DFT results

Co2Pd (P-62m), (10-10) surface, 11.7 Å film | HSEsol (remark: doubtful: the cells may be in different spin or electronic states, so their differences needn't come from the stated change) | density of states within about 0.2 eV of the Fermi level 0.215 states/eV per atom | spin polarisation near the Fermi level -2.01 % | largest spin moment on one atom 2.279 μB
MgPd6Ga8, film with its surfaces parallel to the (10-11) planes, thickness t ≈ 12 Å (ordered-cell indices), Sn substitution at the outermost Ga sites | HSEsol | density of states within about 0.2 eV of the Fermi level 0.287 states/eV per atom
Rh2CoSe6, film with its surfaces parallel to the (100) planes, thickness t ≈ 9 Å (ordered-cell indices), Te substitution at the outermost Se sites | HSE06 (remark: doubtful: the average over energy may be far from the value at the Fermi level itself, and can even change the other way) | density of states within about 0.2 eV of the Fermi level 0.580 states/eV per atom
In2Te (Cmcm), (010) slab, film thickness 19.4 Å | LDA | density of states within about 0.2 eV of the Fermi level 0.372 states/eV per atom
Ir3Rh (I4/mmm), (100) surface, 9.5 Å film | HISS | density of states within about 0.2 eV of the Fermi level 0.731 states/eV per atom
Rb2AcOsO6 (Fm-3m), (110) surface, 6.1 Å film | r2SCAN | density of states within about 0.2 eV of the Fermi level 0.469 states/eV per atom
Au3In, (001) film, about 10 Å thick, with Sb for the outermost In | HSE06 (remark: doubtful) | density of states within about 0.2 eV of the Fermi level 0.264 states/eV per atom
Sc3ZnAl2 (P4/mmm) | N12 | density of states within about 0.2 eV of the Fermi level 0.579 states/eV per atom